Simulation summary

Calculations on an O atom (neighbours Ga at 1.85 Å (which has 4 O), Zn at 1.94 Å (4 O), Ga at 1.95 Å (5 O)) in InGaZnO4 (amorphous) (quenched, defect-free, sample ID 8) with HSE06 ΔSCF on r2SCAN geometries (remark: not checked against measurements; a learned potential made the glass) yield a XPS chemical shift ΔE_b of the O 1s level relative to its mean in the defect-free film of -0.49 eV.
With harmonic transition-state theory on rev-vdW-DF2, we obtain for the reaction SiHCl* → SiH* + Cl* on Si-terminated tetragonal WSi2(112) (remark: this method missed its lab check on barriers) a decadic logarithm of the forward rate coefficient in s⁻¹ at 200 °C of 9.9, a decadic logarithm of the forward rate coefficient in s⁻¹ at 300 °C of 10.3 and a decadic logarithm of the forward rate coefficient in s⁻¹ at 400 °C of 10.6.
With ωB97X-D3(BJ), we obtain for gaseous Si(vinyl)Cl3⁺ (doublet, cation of: trichloro(vinyl)silane) a Si Hirshfeld charge of 0.41 e, a net Hirshfeld charge of the vinyl fragment of 0.53 e, a lowest Cl Hirshfeld atomic charge of 0.01 e, a most positive stockholder (Hirshfeld) charge of any Cl atom of 0.04 e, a Hirshfeld spin density on Si of 0.04 and a vinyl Hirshfeld spin population of 0.82.
Calculations on the gas-phase reaction RuO4 + Si(OH)2(OSiH3)2 → RuO3(OSi(OH)(OSiH3)2)(OH) (second reactant: a molecular model of a geminal silanol; surface modeled: silica) with PBE0-D3(BJ)//ωB97X-D3(BJ) (remark: not checked against measurements; a species has a lower, rearranged form) yield a reaction enthalpy ΔH_r (298 K) of 98.6 kJ mol⁻¹.
With transition-state theory on optB88-vdW//r2SCAN+rVV10, we obtain for the reaction O-H* + PCl3 → O-PCl2* + HCl on amorphous Al2O3 surface with an OH density of 7.2 nm⁻² (1.11 nm² supercell, gas pressure 10 Pa) (remark: r2SCAN+rVV10 missed its lab check on sticking probabilities; a lower path may exist; one patch of a glass that a learned potential made; other bonds change too; the slab has a lower form) a log10 of the backward rate constant (s⁻¹) at 250 °C of -5.1 and a log10 γ (γ = reaction probability per collision) at 250 °C of -5.8.
With transition-state theory on rev-vdW-DF2//r2SCAN+rVV10, we obtain for Mo(CO)6 adsorbed on a full inhibitor layer of methanethiol (bound by MeSH → CH3S* + ½ H2; 7.8 per nm²), less one molecule per cell, on clean Mo(110) surface (1.54 nm² supercell, gas pressure 10 Pa) (remark: not checked against measurements; with estimated vibrations) a log10(equilibrium coverage) of the molecularly adsorbed species at 250 °C, as a fraction of sites and with reactions neglected of -10.1.
Calculations on one He atom in amorphous Nb2O5 (at one cell's bottleneck, in a ring of 6 Nb and 6 O atoms, centred 2.08 Å from the nearest atom of the undisturbed glass, closest contact He to O 2.35 Å, at the transition state) with r2SCAN+rVV10 (remark: a learned potential made the glass) yield a He Bader charge of -0.02 e, a largest shift in position of a host atom of 0.34 Å and a strain energy E_strain of the host glass of 0.04 eV.
With DD-r2SCAN, we obtain for F on O's site next to interstitial H in monoclinic HfO2 (P21/c) (on the O site with 4 Hf neighbours at a mean 2.20 Å, net spin 1 μB at charge -1 and 0 μB at charge -2, in a metastable form at charge -1) (remark: it has rearranged away from the named sites; one charge is never the lowest (negative U)) a (-/2-) level relative to the valence band maximum of 5.78 eV and a (-/2-) level's depth below the conduction band minimum of 0.80 eV.
With RPBE//r2SCAN+rVV10, we obtain for the etch step SF6(g) → 3 F (each on 1 Ru) + SF3 (near the surface, with no covalent bond to it), where the SF3 is held as a cation (SF6 breaking its S-F bond) on bare Ru(0001) (1.01 nm² cell) (remark: not checked against measurements) an energy of adsorption before the reaction step (negative if bound) of 0.22 eV and a reaction energy from the separated reactants to the product of -1.92 eV.
With r²SCAN, we obtain for nitrogen replacing a dangling-bond silicon atom back-bonded to three carbon atoms close to the interface of SiO2 with the polar surfaces of 4H-SiC (4H-SiC(0001) Si-face/SiO2, interface no. 1, 0.8 Å on the semiconductor side) (remark: one site in one model; the same calculation in HSE06 missed its lab check) a thermodynamic charge-state transition energy (+1/0) measured from the valence band top of 4H-SiC of 0.52 eV.
Calculations on the band of the symmetric Ge-H stretch of GeH3 bonded to Si (2 modes per cell) at the reacting site after the step Ge2H6(g) → GeH3* + GeH3* (at the two atoms of one dimer (bare Si and bare Si)) on (2×1) Si(001) with H termination everywhere else (2.4 nm² surface cell) with r2SCAN+rVV10 (remark: the product may have lower forms) yield a ⟨d⟩ of the stretching bonds of 1.530 Å and a Cartesian spring constant between the bonded atoms along the internuclear axis of 15.6 eV/Å².
Calculations on the aqueous conversion of [Bi(C2H3N3)(H2O)7]³⁺ (square antiprismatic, singlet, ligand bound by 1 ring N, protonated at ring N) to [Bi(C2H3N3)(H2O)8]³⁺ (capped square antiprismatic, singlet, ligand bound by 1 ring N, protonated at ring N) (balanced by liquid water; ligand, in any protonation state: 1,2,4-triazole) with PBE0-D3(BJ)/SMD//B3LYP-D4 with no outer waters (remark: not checked against measurements) yield a standard Gibbs energy change at 25 °C of 19.0 kJ mol⁻¹.
Calculations on the aqueous oxidation of the Si-Si bond of SiH2-SiH2 in the ring SiH2(SiH2)3 (a cluster model of amorphous silicon) by peracetic acid (stepwise oxidation mechanism, 3 additional explicit waters, etchant concentration 1 mol/L) with LC-ωPBE-D3(BJ)/SMD//B3LYP-D4 (remark: this method missed its lab check) yield a Gibbs free energy of association of the separated reactants into the reactant complex at 25 °C of 25.0 kJ mol⁻¹, a ΔG of the pre-cleavage intermediate measured from the separated reactants at 25 °C of 87.7 kJ mol⁻¹, a Gibbs energy at 25 °C of the 2nd TS (forming bond Si–O, breaking bonds Si–Si and O–O, 2 hydrogen transfers) minus that of the separated reactants of 110.7 kJ mol⁻¹ and a product-complex free energy at 25 °C, referenced to the free reactants of -502.6 kJ mol⁻¹.
With transition-state theory on r2SCAN+rVV10, we obtain for the reaction SiHCl(g) → SiHCl* (addition to dangling bonds; the Si atom bridges the two sites) at two neighbouring atoms of a step's edge (bare C and bare C) on otherwise H-covered 4H-SiC(0001) with bilayer steps (2.62 nm² cell) (remark: this method missed its lab check on barriers; a spin crossing wasn't calculated) a log10(k/s⁻¹) from the adsorbed state at 1100 °C of 12.4, a log10(k/s⁻¹) from the adsorbed state at 1350 °C of 12.4 and a log10(k/s⁻¹) from the adsorbed state at 1600 °C of 12.5.
Calculations on gaseous ZrI (name: zirconium monoiodide) with ωB97M-V without VV10//ωB97X-D3(BJ) (remark: a ground state's spin is unsure) yield a permanent dipole moment of 4.43 D.
With HSE06 on r2SCAN geometries, we obtain for an O atom (bonded to 2 In and 1 Ga; 3.91 Å from the defect) at interstitial H (charge -1; as a hydroxyl; nearest metals In at 2.6 Å, In at 2.6 Å, Ga at 2.6 Å, In at 3.0 Å and In at 3.1 Å) in a-InGaZnO (In:Ga:Zn = 2:1:1) (remark: such values missed their lab check; a learned potential made the glass; it may ionize in a larger cell; metals trap two of the electrons, and in HSE06 such forms are almost never as stable as charge +1; includes a lasting rearrangement of the glass) a ¹⁷O quadrupole coupling constant (C_Q) of 5.08 MHz.
With r2SCAN-D4/SMD//B3LYP-D4 with no outer waters, we obtain for the aqueous conversion of [Sc(SO4)(H2O)5]⁺ (pentagonal bipyramidal, singlet, ligand bound by 2 sulfuryl O) to [Sc(SO4)(H2O)7]⁺ (square antiprismatic, singlet, ligand bound by 1 sulfuryl O) (balanced by liquid water; ligand, in any protonation state: sulfate) (remark: not checked against measurements) a standard Gibbs energy change at 25 °C of 23.9 kJ mol⁻¹.
With ωB97M(2)//PBE0-D3(BJ), we obtain for the gas-phase reaction SbEt3 + NH3 → SbEt2(NH2) + C2H6 (remark: not checked against measurements; the barrier from the reactants' complex may be much higher) a one-step activation enthalpy at 298 K relative to the separated reactants of 206.2 kJ mol⁻¹.
With r²SCAN, we obtain for a substitutional As impurity at the N site in wurtzite GaN a N_unpaired (q = +2) of 0.0, a N_unpaired (q = +1) of 1, a N_unpaired (q = 0) of 0.0 and an As local moment for q = +1 (PAW sphere) of 0.22 Bohr magnetons.
With LDA, we obtain for orthorhombic antipolar Hf0.5Zr0.5O2 (space group No. 61, Pbca) containing antimony on 6.25% of its cation sites and charge-balancing oxygen vacancies on 1.56% of its O sites (fully relaxed, single Hf15Zr15Sb2O63 SQS) (remark: not checked against measurements) a smallest of the three pseudocubic lattice parameters of 4.977 Å, a pseudocubic lattice parameter b_pc, with a_pc ≤ b_pc ≤ c_pc of 5.040 Å and a pseudocubic long-axis length of 5.213 Å.
With ωB97M-V//ωB97X-D3(BJ), we obtain for the gas-phase dissociative electron attachment e⁻ + GaMe(OAc) → Ga(OAc)⁻ + CH3 (remark: not checked against measurements) a thermodynamic energy threshold E_thr at 0 K of 1.06 eV.
With optB88-vdW//r2SCAN+rVV10, we obtain for MoO2Cl2 adsorbed on a full inhibitor layer of 3-hexyne (bound by hexyne → C6H9* + ½ H2; 3.4 per nm²) on clean W(110) surface (surface cell area 1.48 nm²) (remark: not checked against measurements) a molecular adsorption energy (negative if bound) of -0.68 eV.
With ωB97M-V without VV10//ωB97X-D3(BJ), we obtain for gaseous Ta(NMe2) (name: (dimethylamido)tantalum) a permanent dipole moment of 1.40 D.
Calculations on a complex of a substitutional C impurity at the Si site and a H interstitial in zinc blende Si0.5Ge0.5 (an ordered alloy, charge 0, spin 1/2, about C3v symmetry, nucleus: Ge with 1 H at 2.16 Å and 3 Si at 2.35 Å, with the most spin) with DD-PBE0 on HSE06 geometries yield a site spin magnetisation (Voronoi-cell integration) of 0.384 electrons.